Q: What does scalar-relativistic Hartree-Fock give for an isolated system of one neutral neon atom and one neutral copper atom (lowest-lying state found, central collision (b = 0), energy in the centre-of-mass frame) (remark: not checked against measurements)?
A: The closest-approach distance at 1000 eV is 0.4123 angstrom and the closest-approach distance at 3000 eV is 0.2699 angstrom.

Task: estimate the r2SCAN result for tungsten on the hafnium site (WHf) in monoclinic HfO2 (P21/c, #14) (μ_tot(q = -2) = 2 μB, μ_tot(q = -3) = 1 μB, q = -3 in a metastable atomic configuration) (remark: one charge is never the lowest (negative U); the same atoms are lower as another defect; one charge would lose its carrier to a band; the carrier changes its orbital on the way; one vibration describes it poorly; such barriers missed their lab check, and real ones can be far lower).
Answer: ΔE_b for electron capture, q = -2 (classical, from potential energy curves along the configuration coordinate) 0.62 eV

Task: estimate the RPBE//r²SCAN+rVV10 result for the reaction Si2H6(g) → Si2H5* + H* (dissociative adsorption; Si2H5 goes to the Ge atom and H to the Si atom) at the two atoms of one dimer (bare Si and bare Ge) on 2×1-reconstructed Si(001), otherwise H-terminated (2.36 nm² supercell) (remark: not checked against measurements).
Answer: binding energy before reaction (negative if bound) 0.13 eV and energy of reaction, from isolated reactants to product -1.34 eV

Q: What does RPBE//rev-vdW-DF2 give for HCO adsorbed on Rh(111) precovered with 6.0 Cl per nm² (1.01 nm² cell) (remark: the same calculation in rev-vdW-DF2 missed its lab check on clean surfaces)?
A: The E_f [CH4(g)/H2O(g)/H2(g) reference] is 2.29 eV.

Q: What does r²SCAN+rVV10//rev-vdW-DF2 give for cleavage of hydrogen from surface-bound SiH2Cl, with SiHCl and H both staying adsorbed, on C54-TiSi2(111) terminated by silicon (remark: not checked against measurements)?
A: The Δ_rE for separately adsorbed species is -0.31 eV.

Q: What does RPBE give for cubic intermetallic RuAl (Pm-3m, #221) (compressive loading in the [100] direction, uniaxial stress state)?
A: The true compressive stress at 12% compression is 41.2 GPa, the true compressive stress at 14% compression is 51.3 GPa and the true compressive stress at 16% compression is 61.4 GPa.

Q: What does PBEsol + Boltzmann transport with a constant relaxation time give for BaPtSn3 (I4mm) (r2SCAN structure) (remark: the same calculation in r2SCAN missed its lab check on Hall coefficients for a constant mean free path)?
A: The ordinary R_H at 295 K (H ∥ a, low-field limit, negative if electron-like) is 3.49 ×10⁻¹⁰ m³/C, the ordinary Hall resistivity per unit field ρ_H/B at 295 K for weak B along c (negative for electron-like conduction) is 7.25 ×10⁻¹⁰ m³/C and the ordinary Hall effect (OHE) coefficient averaged over orientations at 295 K (weak field, negative for electrons) is 4.75 ×10⁻¹⁰ m³/C.

Task: estimate the a collision-limit estimate on ωB97M-V//PBE0-D3(BJ) with Lindemann falloff result for the gas-phase reaction WF4 → WF3 + F (remark: not checked against measurements; the products need a change of spin).
Answer: lg(k_upper / s⁻¹) at 300 °C, 100 Pa of N2 -30.3